Calculated properties

Within r²SCAN, the (100) face of Mn₄Li₂N₃ in P2₁/c (remark: on the Li side of (100), O next to Li, H to Mn) is found to have an EFS(H₂O dissociation, adjacent fragments, r²SCAN) of -1.23 eV.